Simulation summary

Ag₂CaSn (Pmmn, No. 59)
functional: N12
D(E) averaged from about 0.4 eV below to about 0.4 eV above E_F: 0.237 states/eV per atom